Calculated properties

ScAs₃Se₄Te₂ (Cm, No. 8) (in the unit cell of ScSb₃Se₄Te₂) was studied in r²SCAN+D3(BJ) (remark: without LO-TO splitting), where its highest zone-center phonon equals 262 cm⁻¹.
AcSCl (F4̄3m, No. 216) ((111)-plane biaxial strain: +1%) was studied in BLYP+SOC (remark: without LO-TO splitting), where its highest zone-center phonon equals 203 cm⁻¹.